Task: estimate the r2SCAN result for NdCuSi(0001) surface (space group #194).
Answer: surface energy γ 1.71 J m⁻²

Task: estimate the r2SCAN result for MoB2P4 (space group P63mc).
Answer: net magnetic moment μ 0.00 μB/atom